DFT results

CaTiF₅ (C2/m), at the lattice parameters of CaCrF₅ by DFT (r2SCAN) -> mean nearest-neighbour (NN) spacing 1.967 Å, Ti-site bond length averaged over the 6 nearest neighbours 1.934 Å
Cs2GeCl5Br (I4mm), +3% uniaxial strain along [001], other dimensions held by hybrid DFT (HSE06) -> mean nearest-neighbour (NN) spacing 2.651 Å, shortest center-to-vertex distance in the Cl coordination polyhedron 2.303 Å, first-shell Cl bond distance (max.) 2.305 Å
YAlGeO₅ (Pbam), under +2.25% shear between [100] and [001] by DFT (r2SCAN) -> mean nearest-neighbour (NN) spacing 1.887 Å, shortest center-to-vertex distance in the Ge coordination polyhedron 1.758 Å, first-shell Ge bond distance (max.) 1.914 Å
Mg₂Cd₄Se₂S₃Te (Cm), under +3.6% shear between [100] and [010] by hybrid DFT (HSE06) -> mean nearest-neighbour (NN) spacing 2.546 Å, shortest center-to-vertex distance in the Se coordination polyhedron 2.583 Å, first-shell Se bond distance (max.) 2.674 Å
NpAlGa (P6/mmm), (0001)-plane biaxial strain: +3.6%, cell clamped out of plane by DFT (PBEsol) -> mean nearest-neighbour (NN) spacing 2.748 Å, shortest center-to-vertex distance in the Np coordination polyhedron 2.687 Å, first-shell Np bond distance (max.) 3.185 Å
W₃NbAl₂N₂ (P3m1), at the lattice parameters of Ti₃NbAl₂N₂ by DFT (r2SCAN) -> mean nearest-neighbour (NN) spacing 2.300 Å, W-site bond length averaged over the 3 nearest neighbours 2.149 Å
La₅Sc₃Sb₈ (R3̄m), at the lattice parameters of La₅Y₃Sb₈ by DFT (r2SCAN) -> mean nearest-neighbour (NN) spacing 3.162 Å, Sc-site bond length averaged over the 6 nearest neighbours 3.105 Å
Mn₃Ga₂Si (Cmmm), at the lattice parameters of Mn₃Al₂Si by DFT (r2SCAN) -> mean nearest-neighbour (NN) spacing 2.583 Å, Ga-site bond length averaged over the 12 nearest neighbours 2.627 Å
NiAu (R3̄m), at the lattice parameters of PdAu by DFT (r2SCAN) -> mean nearest-neighbour (NN) spacing 2.830 Å, Ni-site bond length averaged over the 12 nearest neighbours 2.843 Å
CoSbTe (Pmn2₁), at the lattice parameters of IrSbTe by DFT (r2SCAN) -> mean nearest-neighbour (NN) spacing 2.625 Å, Co-site bond length averaged over the 6 nearest neighbours 2.648 Å
WCl6 (R-3), +2.25% shear strain between [1-100] and [11-20] by HSE06+D3 -> mean nearest-neighbour (NN) spacing 2.280 Å, shortest center-to-vertex distance in the Cl coordination polyhedron 2.279 Å, first-shell Cl bond distance (max.) 2.280 Å
C4H12Br4FeP (F-43m), +2% biaxial strain in the (001) plane, other dimensions held by r2SCAN+D3(BJ) -> mean nearest-neighbour (NN) spacing 1.408 Å, shortest center-to-vertex distance in the C coordination polyhedron 1.090 Å, first-shell C bond distance (max.) 1.090 Å
nickel oxide (I4/m), at the lattice parameters of ZnO by DFT (PBEsol) -> mean nearest-neighbour (NN) spacing 1.918 Å, Ni-site bond length averaged over the 4 nearest neighbours 1.979 Å
Sc₅P₄Se (Immm), at the lattice parameters of Sc₅As₄Se by DFT (r2SCAN) -> mean nearest-neighbour (NN) spacing 2.695 Å, P-site bond length averaged over the 6 nearest neighbours 2.720 Å
YMn₂C₂ (I4/mmm), at the lattice parameters of YMn₂B₂ by DFT (PBEsol) -> mean nearest-neighbour (NN) spacing 2.128 Å, C-site bond length averaged over the 5 nearest neighbours 2.128 Å
Rb₂CdPb (Cmcm), at the lattice parameters of Cs₂CdPb by DFT (PBEsol) -> mean nearest-neighbour (NN) spacing 3.430 Å, Rb-site bond length averaged over the 15 nearest neighbours 4.290 Å
Au₆Si₂O₇ (C2/m), at the lattice parameters of Ag₆Si₂O₇ by DFT (r2SCAN) -> mean nearest-neighbour (NN) spacing 1.841 Å, mean distance between the Au site and its first-shell neighbors 2.340 Å
Pd2Se3 (R-3m), on the lattice of Pd2Te3 by r2SCAN+rVV10 -> mean nearest-neighbour (NN) spacing 2.575 Å, Se-site bond length averaged over the 3 nearest neighbours 2.580 Å
thallium arsenic selenide (R3m), uniaxial [11̄00] strain of +2.25%, laterally clamped by DFT (PBEsol) -> mean nearest-neighbour (NN) spacing 2.703 Å, shortest center-to-vertex distance in the Se coordination polyhedron 2.415 Å, first-shell Se bond distance (max.) 2.422 Å
Sc₂FeAl₄Ga₂ (I4/mmm), at the lattice parameters of Sc₂FeAl₄Si₂ by DFT (r2SCAN) -> mean nearest-neighbour (NN) spacing 2.549 Å, Ga-site bond length averaged over the 9 nearest neighbours 2.775 Å
silver(III) oxide (Fdd2), under +2.25% shear between [010] and [001] by hybrid DFT (HSE06) -> mean nearest-neighbour (NN) spacing 1.960 Å, shortest center-to-vertex distance in the Ag coordination polyhedron 1.938 Å, first-shell Ag bond distance (max.) 2.043 Å
V₂CrRh₉ (P4/mmm), at the lattice parameters of V₂CrCo₉ by DFT (r2SCAN) -> mean nearest-neighbour (NN) spacing 2.448 Å, Rh-site bond length averaged over the 12 nearest neighbours 2.450 Å
manganese aluminum boride MAB phase, uniaxial [001] strain of +2%, laterally clamped by DFT (PBEsol) -> mean nearest-neighbour (NN) spacing 1.997 Å, shortest center-to-vertex distance in the Mn coordination polyhedron 2.126 Å, first-shell Mn bond distance (max.) 2.165 Å
TiSiP (P4/nmm), uniaxial [110] strain of +1.5%, laterally clamped by DFT (r2SCAN) -> mean nearest-neighbour (NN) spacing 2.500 Å, shortest center-to-vertex distance in the Si coordination polyhedron 2.395 Å, first-shell Si bond distance (max.) 2.700 Å
Mg₄ZnSSe₄ (P1), uniaxial [001] strain of -3%, laterally clamped by hybrid DFT (HSE06) -> mean nearest-neighbour (NN) spacing 2.445 Å, shortest center-to-vertex distance in the S coordination polyhedron 2.354 Å, first-shell S bond distance (max.) 2.444 Å
ordered Sn₀.₅₆₂₅Si₀.₄₃₇₅ (P3m1), (0001)-plane biaxial strain: +1.5%, cell clamped out of plane by DFT (r2SCAN) -> mean nearest-neighbour (NN) spacing 2.604 Å, shortest center-to-vertex distance in the Si coordination polyhedron 2.356 Å, first-shell Si bond distance (max.) 2.649 Å
HfPt3Si4 (Pm), on the lattice of HfNi3Si4 by DFT (PBEsol) -> mean nearest-neighbour (NN) spacing 2.340 Å, mean distance between the Pt site and its first-shell neighbors 2.422 Å
ordered Si₀.₅Ge₀.₅O₂ (P2₁/c), at the lattice parameters of TiGeO₄ by DFT (r2SCAN) -> mean nearest-neighbour (NN) spacing 1.858 Å, Si-site bond length averaged over the 6 nearest neighbours 1.881 Å
ordered Hf₀.₅Zr₀.₅O₂ (Cmmm), under +1.5% shear between [100] and [001] by hybrid DFT (HSE06) -> mean nearest-neighbour (NN) spacing 2.082 Å, shortest center-to-vertex distance in the O coordination polyhedron 2.078 Å, first-shell O bond distance (max.) 2.104 Å
Y₅AgSe₈ (I4̄), under +3.38% shear between [001] and [100] by DFT (r2SCAN) -> mean nearest-neighbour (NN) spacing 2.844 Å, shortest center-to-vertex distance in the Y coordination polyhedron 2.840 Å, first-shell Y bond distance (max.) 3.305 Å
NbRu₂Li (Fm3̄m), at the lattice parameters of NbRu₂Zn by DFT (PBEsol) -> mean nearest-neighbour (NN) spacing 2.647 Å, Li-site bond length averaged over the 8 nearest neighbours 2.647 Å
Sr₄P₂ClI (R3̄m), at the lattice parameters of Ca₄P₂ClI by DFT (r2SCAN) -> mean nearest-neighbour (NN) spacing 2.962 Å, mean distance between the Sr site and its first-shell neighbors 2.938 Å